Rb$_{2}$LaBiTeS$_{3}$ in Pm, no. 6 by PBEsol → ε$_{s}$ 22.1
In2GaN3 in P-3m1, +1.5% uniaxial strain along [0001], other dimensions held by r2SCAN → calculated E$_{gap}$ 0.77 eV
Sc$_{3}$Co$_{6}$AlIn$_{2}$ in C2/m, no. 12 by AM05 (remark: doubtful: it includes the strain energy of another functional's geometry) → ΔE$_{f}$ -0.30 eV/atom
MgAl$_{2}$Se$_{4}$ in I$\bar{4}$2m, no. 121, (001) biaxial strain, ε = -1.5% by PBEsol → calculated smallest direct gap 2.145 eV
Na$_{2}$HgSiSe$_{4}$ in I$\bar{4}$2m, no. 121 by vdW-DF3-opt2 → calculated smallest direct gap 1.020 eV
WC-type VN in P-6m2 by revTPSS → mean density of states in a window of roughly ±0.4 eV centred on E$_{F}$ 0.215 states/eV per atom
SrBeSi$_{2}$As$_{4}$ in I$\bar{4}$, no. 82 by r2SCAN (remark: doubtful: the gap is so narrow that the bands may be inverted) → harmonic mean of the directional hole effective masses 0.221 m₀
Sc$_{3}$AlN$_{4}$ in C2/m, no. 12, (001) biaxial strain, ε = +0.75% by HSE06 → calculated smallest direct gap 2.338 eV
ScInGa$_{2}$N$_{4}$ in C2/m, no. 12, using the ScInAl$_{2}$N$_{4}$ cell parameters by HSE06 → calculated E$_{gap}$ 3.01 eV
HgGa$_{4}$As$_{4}$S in R3m, no. 160 by r2SCAN → electron effective mass m* 0.05 m₀
Al2PSb in R3m, at 2 GPa by PBEsol → relative change in volume ΔV/V$_{0}$ -2.809 %
Al$_{7}$P$_{2}$Sb$_{5}$ in R3m, no. 160 by r2SCAN → atomic volume 26.8 Å³/atom
CaLaRu$_{2}$Sn$_{2}$ in P4mm, no. 99, (001) biaxial strain, ε = +3% by MACE-MPA-0 (machine-learned potential) → strain energy 17.43 meV atom⁻¹, mean in-plane stress σ$_{∥}$ (positive = tensile) 3.698 GPa
Ca2Cu2SbAs in P-6m2 by PBEsol → incompressibility 63 GPa
GaAl$_{3}$BAs$_{5}$ in R3m, no. 160, (0001) biaxial strain, ε = -1.5% by HSE06 → softest optical mode frequency at q = 0 (negative if unstable) 49.77 1/cm
Sn2Si3 in R3m by r2SCAN (remark: without LO-TO splitting) → highest optical phonon frequency at Γ 458 1/cm